Simulation summary

sodium tetrathiotantalate in #43 | r²SCAN | distance to the next valence band 0.00 eV
Mg2CdSnCl8 in P2/m | r2SCAN+rVV10 | distance to the next valence band 1.55 eV
zirconium(IV) selenide in #166 | r2SCAN+rVV10 | distance to the next valence band 0.00 eV
C₂H₅N₄O₃PZn in #15 | r2SCAN+rVV10 | distance to the next valence band 0.00 eV
C₁₂H₁₂N₄O₄Zn in #2 | r2SCAN+rVV10 | distance to the next valence band 0.00 eV
ThPo₂ in #164 | r2SCAN+rVV10 | distance to the next valence band 0.13 eV
SrLaCuTeS2 in Cmcm | r2SCAN+rVV10 | distance to the next valence band 0.06 eV
K2NaAlSb2 in Ibam | r2SCAN+rVV10 | distance to the next valence band 0.04 eV
SrCaSn₂O₆ in #26 | r²SCAN | distance to the next valence band 0.00 eV
ZnGaON in Pmc21 | r²SCAN | distance to the next valence band 0.01 eV
Rb3P2Cl9 in P-3m1 | r2SCAN+rVV10 | distance to the next valence band 1.70 eV
RbGeSbO5 in Pna21 | r²SCAN | distance to the next valence band 0.00 eV
SrZn2P2 in I4/mmm | r²SCAN | distance to the next valence band 0.25 eV
BaSr2Ge3S9 in P-1 | r2SCAN+rVV10 | distance to the next valence band 0.23 eV
Li3Pr2(BO3)3 in P21/c | r²SCAN | distance to the next valence band 0.00 eV
Ba₂InSbO in #11 | r2SCAN+rVV10 | distance to the next valence band 0.93 eV
Cs₂PoO₃ in #147 | r2SCAN+rVV10 | distance to the next valence band 0.05 eV
Cs₂Be₂AsP in #8 | r2SCAN+rVV10 | distance to the next valence band 0.33 eV
Ra₄Te₃Se in #65 | r2SCAN+rVV10 | distance to the next valence band 0.00 eV
BaNdInO₄ in #14 | r²SCAN | distance to the next valence band 0.00 eV
Zn₃V₂TeO₁₀ in #14 | r²SCAN | distance to the next valence band 0.00 eV
C₂₀H₄₄Li₂N₄ in #2 | r2SCAN+rVV10 | distance to the next valence band 0.10 eV
Rb₄Ca₃F₁₀ in #139 | r²SCAN | distance to the next valence band 0.00 eV
Sr₂H₂IBr in #99 | r2SCAN+rVV10 | distance to the next valence band 0.55 eV
C₁₃H₂₂O₂ in #9 | r2SCAN+rVV10 | distance to the next valence band 0.15 eV
BaAgAs in #194 | r2SCAN+rVV10 | distance to the next valence band 0.00 eV
Ca8Zn4Ge5Si3O28 in P1 | r²SCAN | distance to the next valence band 0.01 eV
Pr₂HfS₅ in #62 | r²SCAN | distance to the next valence band 0.25 eV
SrMg₂Ga₂N₄ in #8 | r²SCAN | distance to the next valence band 0.01 eV
CsSc2Cl7 in P21/m | r2SCAN+rVV10 | distance to the next valence band 0.00 eV
Na₂ThGeS₄ in #10 | r²SCAN | distance to the next valence band 1.01 eV
rubidium bichromate in #14 | r²SCAN | distance to the next valence band 0.00 eV